| compound | space group | theory | reflectivity at 450 nm [%] | reflectivity at 550 nm [%] | reflectivity at 633 nm [%] | reflectivity at 650 nm [%] |
|---|---|---|---|---|---|---|
| As₈Te₃ | R3̄m, #166 | r2SCAN+rVV10 | 73 | 66 | 65 | 65 |
| ZrPt2Zn | Pmmn | r2SCAN | 50 | 52 | 54 | 54 |
| NiRhO₄ | I4₁md, #109 | r2SCAN+U | 23 | 38 | 43 | 43 |
| YScAu | Pnma, #62 | r2SCAN | 46 | 45 | 52 | 52 |
| Zr₄CP₂N | P3̄m1, #164 | r2SCAN | 46 | 45 | 49 | 51 |
| YSc₂Cu₂ | Cmcm, #63 | r2SCAN | 39 | 47 | 49 | 51 |
| Y₆CO₃N₂ | C2/m, #12 | r2SCAN | 15 | 7 | 29 | 43 |
| La₂PdPt₄Zn₃ | P4̄m2, #115 | r2SCAN | 48 | 51 | 54 | 55 |
| Sc2Mg3Pt4 | C2/m | r2SCAN | 45 | 58 | 67 | 67 |
| Ca2Rh5SnSi2 | P4/mbm | r2SCAN | 44 | 52 | 56 | 56 |
| Ag₂Ga₂Bi | P4/mbm, #127 | r2SCAN | 78 | 80 | 80 | 80 |
| Y₃Ni₄Ge₄ | Immm, #71 | r2SCAN | 47 | 43 | 48 | 49 |
| ordered Sr₀.₅Ca₀.₅As | P6̄2m, #189 | r2SCAN+rVV10 | 33 | 37 | 37 | 36 |
| SrCuS2 | P4/nmm | r2SCAN | 13 | 13 | 18 | 19 |
| Mg₄AuZn | I422, #97 | r2SCAN | 79 | 84 | 85 | 86 |
| Sc₃PdS | Cmcm, #63 | r2SCAN | 30 | 40 | 51 | 52 |
| Fe₃Ir | Immm, #71 | r2SCAN | 51 | 54 | 56 | 56 |
| YMgPd2In4 | Amm2 | r2SCAN | 57 | 57 | 57 | 57 |
| Li₂CdPb | Fm3̄m, #225 | r2SCAN | 80 | 81 | 80 | 79 |
| Zr₅RuRh₄ | P4/mmm, #123 | r2SCAN | 39 | 40 | 48 | 49 |
| Mn2Ni9Ga | P4/mmm | r2SCAN | 59 | 63 | 62 | 61 |
| MgPd₄Sb | C2/m, #12 | r2SCAN | 48 | 53 | 58 | 59 |
| BaIrAl₂ | R3m, #160 | r2SCAN | 48 | 53 | 60 | 61 |
| Pt₉Ga₃B₄ | P6̄2c, #190 | r2SCAN | 47 | 50 | 47 | 47 |